DFT results

bare Ru(0001), isopropanol adsorbed, 1.01 nm² cell by r²SCAN+rVV10 => supercell dipole moment change due to adsorption, positive when the positive end points to the vacuum 0.57 e Å, adsorption-induced work function change -1.03 eV, shift in the adsorption energy due to zero-point vibrations 0.00 eV, harmonic entropy change of adsorption, ΔS_ads(250 °C, 1 bar) -160 J/(mol K)
amorphous phase of In-Ga-Zn-O with 3:2:1 cation stoichiometry, H atom (neighbours In at 1.81 Å (which has 4 O), Zn at 1.92 Å (4 O); nearest O at 2.49 and 2.74 Å; H at 2.24 Å) at an O vacancy holding two H (charge 0; as two H on metals; the missing O was bonded to 2 In, 1 Ga and 1 Zn; nearest metals Zn at 1.9 Å, Ga at 2.1 Å, In at 2.5 Å, In at 3.1 Å and In at 3.6 Å) by HSE06 on r²SCAN geometries (remark: such values missed their lab check, which had only other elements; a learned potential made the glass) => ²H C_Q 0.066 MHz, EFG tensor asymmetry 0.05
amorphous phase of In-Ga-Zn-O with 4:2:3 cation stoichiometry, In atom (bonded to 5 O at 2.06 to 2.38 Å), sample 4, generated by quenching, no defect introduced by r²SCAN with semicore states (remark: such values missed their lab check, which had only other elements; a learned potential made the glass) => indium-115 quadrupolar coupling C_Q 95 MHz
Si on an outer site of N in free-standing monolayer MoSi2N4 by dielectric-dependent range-separated hybrid r²SCAN (remark: a shallow level, mostly set by the cell's size; depends on the cell's size; such values missed their lab check) => (0/-) defect level above the top of the valence band 0.74 eV, (0/-) defect level below the bottom of the conduction band 2.11 eV, (0/-1) charge transition level relative to the vacuum level -5.28 eV
amorphous Si3N4 with surface densities of 4.3 NH2 and 4.3 NH per nm², reaction [CHO2]* + Ru(EtCp)2 → EtCp* + [CHO2]Ru(EtCp) (Ru(EtCp)2 = bis(ethylcyclopentadienyl)ruthenium) at a full inhibitor layer of HCOOH (bound by HCOOH + NH2* → CHO2* + NH3; 4.3 per nm²), less one molecule per cell,, lateral cell area: 1.16 nm² by optB88-vdW//r²SCAN+rVV10 (remark: not checked against measurements; a higher saddle may lie on the way; from a constrained structure, not a true saddle; its edge-sharing tetrahedra may be unusually reactive; one patch of a glass that a learned potential made; the slab has a lower form) => energy of the transition state with respect to the separated reactants 2.89 eV
amorphous phase of In-Ga-Zn-O with 2:2:1 cation stoichiometry, Ga atom (bonded to 4 O; 3.06 Å from the defect) at interstitial H (charge -1; as H on metal; nearest metals Ga at 1.7 Å, Zn at 1.8 Å, Zn at 2.7 Å, Ga at 3.0 Å and Ga at 3.1 Å) by LAK on r²SCAN geometries (remark: such values missed their lab check; a learned potential made the glass; usually not the lowest form at this charge; the sign means little, as η is near 1) => ⁷¹Ga NMR quadrupolar coupling parameter C_Q -18.4 MHz
cyclo[CCHCHCHCHCH]* + * → cyclo[CCCHCHCHCH]* + H* over Rh(211) by rev-vdW-DF2 => C–H distance in the transition state, breaking bond 1.59 Å, magnitude of the imaginary vibrational wavenumber at the saddle point, slab kept rigid 808 cm^-1, net Bader charge of the adsorbate at the transition state -0.42 e, ΔE_ZPE‡ for the forward reaction -0.16 eV
the gas-phase dissociative ionization e⁻ + tBuBr → tBu⁺ + Br + 2 e⁻, parent molecule: tert-butyl bromide by PBE0-D3(BJ)//ωB97X-D3(BJ) => thermodynamic threshold energy at 0 K 9.59 eV
decomposition CH3* → CH2* + H* over MnP-structured RhSi (011), Si termination, axes b < a < c by r²SCAN+rVV10//rev-vdW-DF2 (remark: the same calculation in rev-vdW-DF2 missed its lab check) => forward barrier Ea,fwd, referenced to the adsorbed reactant 1.33 eV
dissociation step MoO(H2O)(NH2)(ad) → MoO(NH2)(ad) + H2O(ad) on β-Mo2N(001) with mixed Mo/N termination by rev-vdW-DF2 (remark: this method missed its lab check; the saddle is mainly another motion than the bond's breaking) => forward barrier Ea,fwd, referenced to the adsorbed reactant 0.36 eV
pristine Cu(111), surface Cu atom (bonded to 9 Cu, and to Zn of the adsorbate; level with the adsorbate-free surface's top heavy atom; one of 3 alike) beside reacted ZnCl2 (split into ClZn (on Cu) and Cl (on Cu)), θ = 1.14 nm⁻² by r²SCAN+rVV10 (remark: other products may be lower) => minimum Cu–Cu bond length 2.48 Å, maximum Cu–Cu bond length 2.54 Å, d(Cu–Zn_ads) 2.44 Å
low-density amorphous structure of InGaZnO4 at 4.75 grams per cubic centimetre, O atom (bonded to 2 In and 1 Ga; 3.98 Å from the defect) at interstitial H (charge +1; as a hydroxyl; nearest metals Zn at 2.4 Å, Ga at 2.5 Å, Ga at 2.6 Å, In at 2.8 Å and In at 3.0 Å) by DFT-r2SCAN (remark: such values missed their lab check; a learned potential made the glass; includes a lasting rearrangement of the glass) => ¹⁷O C_Q -5.12 MHz, EFG tensor asymmetry 0.87
gas-phase reaction Co(CH2CHCH2)(CO)3 + HCOOH → Co(HCOO)(CO)3 + CH3CHCH2 by transition-state theory with Eckart tunneling on r²SCAN-D4//ωB97X-D3(BJ) (remark: the same calculation in ωB97M-V missed its lab check on rates; needs a change of spin, so may be far slower) => triplet-channel log₁₀[k∞(100 °C)/(cm³ molecule⁻¹ s⁻¹)] -31.4, triplet-channel log₁₀[k∞(200 °C)/(cm³ molecule⁻¹ s⁻¹)] -27.5, triplet-channel log₁₀[k∞(300 °C)/(cm³ molecule⁻¹ s⁻¹)] -24.8, triplet-channel log₁₀[k∞(400 °C)/(cm³ molecule⁻¹ s⁻¹)] -23.0
GaSb, P-for-Ga substitution, uncharged by DFT-HSE06 (remark: rough, as its electronic state depends on the k-points; the force constants are rough) => P–Sb bond-stretching force constant (4 nearest Sb neighbours) 3.3 eV/Å²
dissociation of Rh(OH)3⁺ into Rh(OH)2 and OH⁺ in the gas phase by ωB97M-V//ωB97X-D3(BJ) (remark: not checked against measurements) => dissociation energy at 0 K 6.30 eV
gaseous TaO(OMe)3, name: trimethoxooxotantalum by PBE0-D3(BJ)//ωB97X-D3(BJ) (remark: not checked against measurements; the ion is at best metastable) => adiabatic electron affinity (EA_a) -0.27 eV, vertical detachment energy (VDE) of the anion 1.35 eV
CH3CH2CH2CH2 adsorbed on the Si-terminated Mo3Si(110) surface by optB88-vdW//rev-vdW-DF2 (remark: the same calculation in rev-vdW-DF2 missed its lab check) => ΔE_form (ref. CH4(g) and H2(g)) 1.71 eV
gaseous Mo(CO)(PMe3), name: carbonyl(trimethylphosphine)molybdenum by PBE0-D3(BJ)//ωB97X-D3(BJ) (remark: the singlet is spin-contaminated, so the true gap is probably about twice this) => electronic energy difference (singlet minus triplet) 0.28 eV
non-crystalline HfO2 with 6.7 surface OH groups per square nanometer, reaction [C4H10O3P]H* + Hf(MeCp)2Me(OMe) → [C4H10O3P]Hf(MeCp)2(OMe)* + CH4 (Hf(MeCp)2Me(OMe) = methoxo(methyl)bis(methylcyclopentadienyl)hafnium) at a full inhibitor layer of butylphosphonic acid (bound by BuPO3H2 + OH* → PC4H10O3* + H2O; 3.3 per nm²), lateral cell area 1.19 nm², under 10 Pa of gas by transition-state theory on ωB97M-V//r²SCAN+rVV10 (remark: not checked against measurements; one patch of a glass that a learned potential made; other bonds change too; with estimated vibrations) => log10(r_net / s⁻¹) per site at 150 °C, competing reactions neglected -3.1, log10(r_net / s⁻¹) per site at 250 °C, competing reactions neglected -3.0, log10(r_net / s⁻¹) per site at 350 °C, competing reactions neglected -2.9
gas-phase dissociation TiF4(PMe3) → TiF3(PMe3) + F by B2GP-PLYP-D3(BJ)//ωB97X-D3(BJ) (remark: not checked against measurements) => energy required to break the bond at T = 0 K 5.33 eV
the reaction Hf(N(CH3)2)2(NH2)* → Hf(N(CH3)2)(NH2)* + N(CH3)2* on Hf/N-terminated HfN(100) by RPBE//rev-vdW-DF2 (remark: this method puts whole depositions too far uphill; the program warned about an electronic state) => ΔE of reaction with adsorbates at infinite separation -0.20 eV
Ga0.75Sc0.25N (wurtzite), In content 8.33% of cation sites, unstressed, one Ga32Sc12In4N48 SQS, uniform polarity inversion across the flat-layer hexagonal state by r²SCAN+rVV10 (remark: not checked against measurements) => energy barrier for polarization reversal 259.6 meV per formula unit, energy difference between the reversed and initial states at fixed dopant positions 6.2 meV per formula unit, spontaneous polarization Ps (half the switched charge along c) 119.5 μC/cm2
PbCl⁻ + Cl dissociation channel of electron attachment to an isolated PbCl2 molecule by r²SCAN-D4//ωB97X-D3(BJ) (remark: not checked against measurements) => thermodynamic threshold energy at 0 K 2.14 eV
the aqueous conversion of [Co(C2H3N3)(H2O)5]³⁺ (octahedral, singlet, ligand bound by 1 ring N, protonated at ring N) to [Co(C2H4N3)(OH)(H2O)4]³⁺ (octahedral, quintet, ligand bound by 1 ring N, protonated at ring N ×2), balanced by liquid water; ligand, in any protonation state: 1,2,4-triazole by PBE0-D3(BJ)/SMD//B3LYP-D4 with no outer waters (remark: not checked against measurements) => standard free energy change ΔG° at 25 °C 16.3 kJ/mol
Y-doped polar orthorhombic Hf0.5Zr0.5O2 (Pca2₁) with Y on 6.25% of cation sites and charge-compensating vacancies on 1.56% of O sites, (111)-oriented film, ε = -2% (biaxial), one Hf15Zr15Y2O63 special quasirandom structure, monodomain, x1 along the long cell axis, x3 along P referenced to fluorite by DFT-PBEsol (remark: not checked against measurements) => e33 -1.70 C m⁻², e31 -0.77 C m⁻², e32 -1.58 C m⁻², e15 -0.08 C m⁻², e24 0.78 C m⁻²
gas-phase reaction Sr(C5Me5)2 + NH3 → Sr(C5Me5)(NH2) + C5Me5H by PBE0-D3(BJ) => modulus of the imaginary harmonic frequency of the transition structure 303 cm^-1, d(N-H) of the breaking bond in the transition state 1.630 Å, d(Sr-C) of the breaking bond in the transition state 2.946 Å, r‡(C···H), forming 1.237 Å, r‡(Sr···N), forming 2.430 Å
polar orthorhombic Hf0.5Zr0.5O2 (space group Pca2_1) with 3.12% of the cations replaced by La and 3.12% by Ta, cell and ions relaxed to zero stress, single Hf15Zr15LaTaO64 SQS cell, single-domain state, 1 along the long axis, 3 along P measured from the fluorite phase by DFT-r2SCAN (remark: not checked against measurements) => e33 -1.51 C m⁻², e31 -2.21 C m⁻², e32 -1.70 C m⁻², e15 -0.34 C m⁻², e24 0.70 C m⁻²
the gas-phase dissociative electron attachment e⁻ + pyridine → C5H4N⁻ (SMILES [c]1ccncc1) + H by B2GP-PLYP-D3(BJ)//ωB97X-D3(BJ) (remark: not checked against measurements) => thermodynamic threshold energy at 0 K 3.31 eV
gas-phase reaction SiBrCl3 → SiBrCl2 + Cl by ωB97M-V//PBE0-D3(BJ) (remark: not checked against measurements) => enthalpy of reaction at 298 K 456.1 kJ/mol
(Zn, Hf)-codoped w-GaN with Zn on 4.17% and Hf on 4.17% of cation sites, σ = 0, single SQS configuration, Ga44Zn2Hf2N48 by DFT (LDA) (remark: not checked against measurements) => cell length a 3.171 Å, cell parameter c 5.153 Å
Rh(acac)(CO) + SiH4 → RhH(SiH3)(acac)(CO) (oxidative addition, gas phase), acac: acetylacetonate by ωB97X-D3(BJ) (remark: the bond is only partly broken in the product) => Si–H distance in the product (broken bond) 1.94 Å, Mayer bond order (MBO) of the cleaved Si–H bond in the product 0.27, length of the newly formed Rh–Si bond in the product 2.29 Å, BO_Mayer(Rh–Si) of the new bond in the product 0.93, length of the newly formed Rh–H bond in the product 1.57 Å, BO_Mayer(Rh–H) of the new bond in the product 0.70
amorphous In-Ga-Zn oxide (In:Ga:Zn = 2:1:2), O atom (bonded to 3 In and 1 Zn at 2.02 to 2.23 Å), defect-free, quenched sample 2 by HSE06 on r²SCAN geometries (remark: such values missed their lab check; a learned potential made the glass) => ¹⁷O C_Q -1.97 MHz